| compound | system | method | remark | result |
|---|---|---|---|---|
| Ti at the Rh(111)/TiN(111) coincidence interface with N-terminated TiN | one impurity atom per 1.00 nm², near-coincidence match of 16:13 surface cells, in-plane rotation 13.9°, misfit accommodated by straining TiN -0.4% and -0.4% | RPBE | the same calculation in r2SCAN missed its lab check; an idealized interface, with no sites tried inside the TiN | Δ(2γ_int) per solute atom in the Rice-Wang model, solute on the TiN fracture surface (negative = embrittling) 0.07 eV |
| Cl at a Σ = 13 (510)[001] symmetric tilt GB in body-centred cubic Mo | 1 solute atom per 0.76 nm² | GGA-PBEsol | only its sign in r2SCAN was checked against measurements | effect of solute on work of separation, per solute atom, Rice-Wang (positive = cohesion-enhancing, negative = embrittling), without solute rearrangement to other surface sites -3.13 eV |
| O dopant in an interstitial position at the Σ5 [001](210) symmetric tilt grain boundary in NiAl of CsCl type | 1 solute atom per 0.73 nm² | GGA-PBEsol | not checked against measurements | effect of solute on work of separation, per solute atom, Rice-Wang (positive = cohesion-enhancing, negative = embrittling), without solute rearrangement to other surface sites -0.80 eV |
| interstitial O at the (112)[1-10] symmetric tilt grain boundary in C11b WSi2 | 1 solute atom per 0.82 nm² | RPBE | not checked against measurements | Rice-Wang change in work of separation per solute atom, solute at its most stable site on either fracture surface (negative if embrittling) -2.92 eV |
| Rh-site Co at the [1-10] symmetric tilt Σ3 (111) grain boundary in CsCl-type RhAl | 1 solute atom per 0.61 nm² | r²SCAN | not checked against measurements; the fracture surfaces are metastable | Rice-Wang change in work of separation per solute atom, solute at its most stable site on either fracture surface (negative if embrittling) -0.37 eV; work of separation with solute minus that without, per area (solute at the most stable site of either fracture surface) -0.10 J/m^2; E(solute at its most stable site on either fracture surface) − E(solute substituted in bulk RhAl) -0.29 eV |
| S at the coincidence heterointerface of Cu(111) on Si-terminated 3C-SiC(111) | one impurity atom per 0.72 nm², near-coincidence match of 13:9 surface cells, in-plane rotation 13.9°, misfit accommodated by straining SiC -1.4% and -1.4% | RPBE | the same calculation in r2SCAN missed its lab check; an idealized interface, with no sites tried inside the SiC; the conductor would break within itself first; includes a transfer of charge that parted faces wouldn't have | Δ(2γ_int) per solute atom in the Rice-Wang model, solute on the SiC fracture surface (negative = embrittling) -2.13 eV |
| Cl substituting for Co at the coincidence interface of Si-terminated CoSi2(111) with bcc Ta(110) | 1 solute per 1.22 nm², 5:8 surface unit cell match, twist angle 24.7°, Ta strain 0.5% and -1.5% | r²SCAN | this method missed its lab check; an idealized interface, with no sites tried inside the Ta; the conductor would break within itself first | Δ(2γ_int) per solute atom in the Rice-Wang model, solute on the CoSi2 fracture surface (negative = embrittling) -3.15 eV; change in Griffith work of interfacial separation due to the solute, per unit area, solute on the CoSi2 free surface after cleavage -0.41 J/m^2 |
| O at the Σ5 (001) twist grain boundary in fcc Ir | 1 solute atom per 0.74 nm² | GGA-PBEsol | only its sign in r2SCAN was checked against measurements | effect of solute on work of separation, per solute atom, Rice-Wang (positive = cohesion-enhancing, negative = embrittling), without solute rearrangement to other surface sites -2.05 eV |
| Sb in place of Si at the B20 CoSi(001) ∥ O-terminated α-quartz SiO2(0001) coincidence interface | one impurity atom per 1.54 nm², near-coincidence match of 8:7 surface cells, in-plane rotation 0°, misfit accommodated by straining SiO2 2.9% and 1.8% | GGA-PBEsol | the same calculation in r2SCAN missed its lab check; an idealized interface, with no sites tried inside the SiO2; the partner has distorted; the host has moments that may be an artifact; the interface was relaxed in a higher electronic state; the conductor would break within itself first; the fracture surfaces are metastable; the bare oxygen-rich face may have a lower form | Δ(2γ_int) per solute atom in the Rice-Wang model, solute on the CoSi fracture surface (negative = embrittling) -1.72 eV |
| fcc Rh symmetric tilt Σ5 (210)/[001] GB with C solute | 1 solute atom per 0.81 nm² | RPBE | only its sign in r2SCAN was checked against measurements | Rice-Wang change in work of separation per solute atom, solute at its most stable site on either fracture surface (negative if embrittling) -0.27 eV |
| B at the coincidence interface of Ru(0001) with N-terminated TiN(111) | one solute atom per 1.01 nm², matched at 16:13 surface cells, rotated by 13.9°, TiN strained by 0.3% and 0.3% | r²SCAN | this method missed its lab check; an idealized interface, with no sites tried inside the TiN | Δ(2γ_int) per solute atom in the Rice-Wang model, solute on the TiN fracture surface (negative = embrittling) -2.04 eV; change in Griffith work of interfacial separation due to the solute, per unit area, solute on the TiN free surface after cleavage -0.32 J/m^2 |
| S substituting for Al at the Σ3 (111)[1-10] symmetric tilt grain boundary in CsCl-type IrAl | one solute atom per 0.62 nm² | r²SCAN | not checked against measurements; the fracture surfaces are metastable | Rice-Wang change in work of separation per solute atom, solute at its most stable site on either fracture surface (negative if embrittling) -3.15 eV; work of separation with solute minus that without, per area (solute at the most stable site of either fracture surface) -0.81 J/m^2; E(solute at its most stable site on either fracture surface) − E(solute substituted in bulk IrAl) -5.38 eV |